First-principles data

Q: What does collision-limit rate theory on r2SCAN-D4//ωB97X-D3(BJ) give for the gas-phase proton-transfer reaction CoCl2 + H2O2 → Co(OOH)Cl + HCl (remark: the same calculation in ωB97M-V missed its lab check on rates; no saddle was found, and the real rate may be far lower)?
A: The log10 rate constant (upper bound, cm3 molecule-1 s-1, 100 °C, high-P limit) is -13.9, the log10 rate constant (upper bound, cm3 molecule-1 s-1, 200 °C, high-P limit) is -12.8, the log10 rate constant (upper bound, cm3 molecule-1 s-1, 300 °C, high-P limit) is -12.0 and the log10 rate constant (upper bound, cm3 molecule-1 s-1, 400 °C, high-P limit) is -11.5.

Q: What does collision-limit rate theory on r2SCAN-D4//ωB97X-D3(BJ) give for the gas-phase ligand-exchange reaction AlH2F + BH3 → AlH3 + BH2F (remark: not checked against measurements; no saddle was found, and the real rate may be far lower; the pair may be trapped as a complex)?
A: The log10 rate constant (upper bound, cm3 molecule-1 s-1, 100 °C, high-P limit) is -14.7, the log10 rate constant (upper bound, cm3 molecule-1 s-1, 200 °C, high-P limit) is -13.5, the log10 rate constant (upper bound, cm3 molecule-1 s-1, 300 °C, high-P limit) is -12.7 and the log10 rate constant (upper bound, cm3 molecule-1 s-1, 400 °C, high-P limit) is -12.2.

Q: What does collision-limit rate theory on r2SCAN-D4//ωB97X-D3(BJ) give for the gas-phase redistribution reaction AlHF2 + AlH3 → 2 AlH2F (remark: not checked against measurements; no saddle was found, and the real rate may be far lower; the pair may be trapped as a complex)?
A: The log10 rate constant (upper bound, cm3 molecule-1 s-1, 100 °C, high-P limit) is -9.4, the log10 rate constant (upper bound, cm3 molecule-1 s-1, 200 °C, high-P limit) is -9.4, the log10 rate constant (upper bound, cm3 molecule-1 s-1, 300 °C, high-P limit) is -9.4 and the log10 rate constant (upper bound, cm3 molecule-1 s-1, 400 °C, high-P limit) is -9.3.

Task: estimate the collision-limit rate theory on ωB97M-V//ωB97X-D3(BJ) result for the gas-phase proton-transfer reaction Ga(CH3O)2F + CH3OH → Ga(CH3O)3 + HF (remark: this method missed its lab check on rates; no saddle was found, and the real rate may be far lower).
Answer: log10 rate constant (upper bound, cm3 molecule-1 s-1, 100 °C, high-P limit) -14.3, log10 rate constant (upper bound, cm3 molecule-1 s-1, 200 °C, high-P limit) -13.4, log10 rate constant (upper bound, cm3 molecule-1 s-1, 300 °C, high-P limit) -12.8 and log10 rate constant (upper bound, cm3 molecule-1 s-1, 400 °C, high-P limit) -12.4

Q: What does collision theory for hard spheres 5 Å across give for the gas-phase oxidative addition Ru(chd)(CO)2 + HBr → RuH(chd)Br(CO)2 (chd: 1,3-cyclohexadiene) (remark: not checked against measurements; no saddle was found, and the real rate may be far lower; may be far slower at low pressure)?
A: The log10 rate constant (upper bound, cm3 molecule-1 s-1, 100 °C, high-P limit) is -9.5, the log10 rate constant (upper bound, cm3 molecule-1 s-1, 200 °C, high-P limit) is -9.5, the log10 rate constant (upper bound, cm3 molecule-1 s-1, 300 °C, high-P limit) is -9.5 and the log10 rate constant (upper bound, cm3 molecule-1 s-1, 400 °C, high-P limit) is -9.4.

Task: estimate the collision-limit rate theory on CCSD(T)//ωB97X-D3(BJ) result for the gas-phase ligand-exchange reaction RuHCl(CO)3 + BH3 → RuH2(CO)3 + BH2Cl (remark: not checked against measurements; no saddle was found, and the real rate may be far lower; the pair may be trapped as a complex).
Answer: log10 rate constant (upper bound, cm3 molecule-1 s-1, 100 °C, high-P limit) -9.3, log10 rate constant (upper bound, cm3 molecule-1 s-1, 200 °C, high-P limit) -9.2, log10 rate constant (upper bound, cm3 molecule-1 s-1, 300 °C, high-P limit) -9.2 and log10 rate constant (upper bound, cm3 molecule-1 s-1, 400 °C, high-P limit) -9.1

Task: estimate the collision-limit rate theory on r2SCAN-D4//ωB97X-D3(BJ) result for the gas-phase proton-transfer reaction Sc(CH3O)2Br + CH3OH → Sc(CH3O)3 + HBr (remark: the same calculation in ωB97M-V missed its lab check on rates; no saddle was found, and the real rate may be far lower).
Answer: log10 rate constant (upper bound, cm3 molecule-1 s-1, 100 °C, high-P limit) -16.7, log10 rate constant (upper bound, cm3 molecule-1 s-1, 200 °C, high-P limit) -15.2, log10 rate constant (upper bound, cm3 molecule-1 s-1, 300 °C, high-P limit) -14.3 and log10 rate constant (upper bound, cm3 molecule-1 s-1, 400 °C, high-P limit) -13.6

Q: What does collision theory for hard spheres 5 Å across give for the gas-phase oxidative addition Ir(MeCp) + SiHCl3 → IrH(SiCl3)(MeCp) (remark: not checked against measurements; no saddle was found, and the real rate may be far lower; needs a change of spin, so may be far slower; may be far slower at low pressure)?
A: The upper limit of log10 of the reaction rate constant in cm³ per molecule per second (S = 0 pathway, 100 °C, P → ∞) is -9.6, the upper limit of log10 of the reaction rate constant in cm³ per molecule per second (S = 0 pathway, 200 °C, P → ∞) is -9.6, the upper limit of log10 of the reaction rate constant in cm³ per molecule per second (S = 0 pathway, 300 °C, P → ∞) is -9.5 and the upper limit of log10 of the reaction rate constant in cm³ per molecule per second (S = 0 pathway, 400 °C, P → ∞) is -9.5.

Task: estimate the collision-limit rate theory on ωB97M-V//ωB97X-D3(BJ) result for the gas-phase ligand-exchange reaction WH3Cl2 + BH3 → WH4Cl + BH2Cl (remark: not checked against measurements; no saddle was found, and the real rate may be far lower; the pair may be trapped as a complex; strong spin-orbit coupling is left out).
Answer: log10 rate constant (upper bound, cm3 molecule-1 s-1, 100 °C, high-P limit) -15.5, log10 rate constant (upper bound, cm3 molecule-1 s-1, 200 °C, high-P limit) -14.0, log10 rate constant (upper bound, cm3 molecule-1 s-1, 300 °C, high-P limit) -13.0 and log10 rate constant (upper bound, cm3 molecule-1 s-1, 400 °C, high-P limit) -12.2

Task: estimate the collision-limit rate theory on PW6B95-D3(BJ)//ωB97X-D3(BJ) result for the gas-phase ligand exchange Ni(CH2CHCH2)Cp + Al(N(CH3)2)3 → Ni(N(CH3)2)Cp + Al(CH2CHCH2)(N(CH3)2)2 (remark: not checked against measurements; no saddle was found, and the real rate may be far lower; one step's saddle wasn't found in DFT; needs a change of spin, so may be far slower).
Answer: upper limit of log10 of the reaction rate constant in cm³ per molecule per second (S = 0 pathway, 100 °C, P → ∞) -22.7, upper limit of log10 of the reaction rate constant in cm³ per molecule per second (S = 0 pathway, 200 °C, P → ∞) -19.4, upper limit of log10 of the reaction rate constant in cm³ per molecule per second (S = 0 pathway, 300 °C, P → ∞) -17.2 and upper limit of log10 of the reaction rate constant in cm³ per molecule per second (S = 0 pathway, 400 °C, P → ∞) -15.7

Task: estimate the collision-limit rate theory on PBE0-D3(BJ)//ωB97X-D3(BJ) result for the gas-phase oxidative addition CoCp(CO) + HBr → CoHCpBr(CO) (remark: the same calculation in ωB97M-V missed its lab check on rates; no saddle was found, and the real rate may be far lower; a species has a lower, rearranged form; needs a change of spin, so may be far slower; another path, which needs no crossing of spins, may set the rate; may be far slower at low pressure).
Answer: upper limit of log10 of the reaction rate constant in cm³ per molecule per second (S = 0 pathway, 100 °C, P → ∞) -9.5, upper limit of log10 of the reaction rate constant in cm³ per molecule per second (S = 0 pathway, 200 °C, P → ∞) -9.5, upper limit of log10 of the reaction rate constant in cm³ per molecule per second (S = 0 pathway, 300 °C, P → ∞) -9.5 and upper limit of log10 of the reaction rate constant in cm³ per molecule per second (S = 0 pathway, 400 °C, P → ∞) -9.6

Task: estimate the collision-limit rate theory on PW6B95-D3(BJ)//ωB97X-D3(BJ) result for the gas-phase protolysis In(CH3O)F2 + CH3OH → In(CH3O)2F + HF (remark: the same calculation in ωB97M-V missed its lab check on rates; no saddle was found, and the real rate may be far lower).
Answer: log10 rate constant (upper bound, cm3 molecule-1 s-1, 100 °C, high-P limit) -14.5, log10 rate constant (upper bound, cm3 molecule-1 s-1, 200 °C, high-P limit) -13.7, log10 rate constant (upper bound, cm3 molecule-1 s-1, 300 °C, high-P limit) -13.2 and log10 rate constant (upper bound, cm3 molecule-1 s-1, 400 °C, high-P limit) -12.8

Q: What does collision-limit rate theory on ωB97M-V//ωB97X-D3(BJ) give for the gas-phase proton-transfer reaction Pt(NH2)Cl(CO)2 + NH3 → Pt(NH2)2(CO)2 + HCl (remark: this method missed its lab check on rates; no saddle was found, and the real rate may be far lower)?
A: The log10 rate constant (upper bound, cm3 molecule-1 s-1, 100 °C, high-P limit) is -22.9, the log10 rate constant (upper bound, cm3 molecule-1 s-1, 200 °C, high-P limit) is -20.0, the log10 rate constant (upper bound, cm3 molecule-1 s-1, 300 °C, high-P limit) is -18.2 and the log10 rate constant (upper bound, cm3 molecule-1 s-1, 400 °C, high-P limit) is -16.8.

Task: estimate the collision-limit rate theory on PW6B95-D3(BJ)//ωB97X-D3(BJ) result for the gas-phase proton-transfer reaction MoH(O)2Cl + H2 → MoH2(O)2 + HCl (remark: the same calculation in ωB97M-V missed its lab check on rates; no saddle was found, and the real rate may be far lower).
Answer: log10 rate constant (upper bound, cm3 molecule-1 s-1, 100 °C, high-P limit) -28.5, log10 rate constant (upper bound, cm3 molecule-1 s-1, 200 °C, high-P limit) -24.3, log10 rate constant (upper bound, cm3 molecule-1 s-1, 300 °C, high-P limit) -21.5 and log10 rate constant (upper bound, cm3 molecule-1 s-1, 400 °C, high-P limit) -19.6

Q: What does collision-limit rate theory on r2SCAN-D4//ωB97X-D3(BJ) give for the gas-phase ligand-exchange reaction YCl3 + SiH(CH3)3 → YHCl2 + SiCl(CH3)3 (remark: not checked against measurements; no saddle was found, and the real rate may be far lower)?
A: The log10 rate constant (upper bound, cm3 molecule-1 s-1, 100 °C, high-P limit) is -25.8, the log10 rate constant (upper bound, cm3 molecule-1 s-1, 200 °C, high-P limit) is -22.1, the log10 rate constant (upper bound, cm3 molecule-1 s-1, 300 °C, high-P limit) is -19.7 and the log10 rate constant (upper bound, cm3 molecule-1 s-1, 400 °C, high-P limit) is -18.0.

Q: What does collision-limit rate theory on r2SCAN-D4//ωB97X-D3(BJ) give for the gas-phase reaction Ni(allyl)Cp + GeH4 → NiHCp + GeH3CH2CHCH2 (remark: not checked against measurements; no saddle was found, and the real rate may be far lower; needs a change of spin, so may be far slower; a second search found a slower path, over a saddle)?
A: The upper limit of log10 of the reaction rate constant in cm³ per molecule per second (S = 0 pathway, 100 °C, P → ∞) is -27.1, the upper limit of log10 of the reaction rate constant in cm³ per molecule per second (S = 0 pathway, 200 °C, P → ∞) is -22.5, the upper limit of log10 of the reaction rate constant in cm³ per molecule per second (S = 0 pathway, 300 °C, P → ∞) is -19.5 and the upper limit of log10 of the reaction rate constant in cm³ per molecule per second (S = 0 pathway, 400 °C, P → ∞) is -17.4.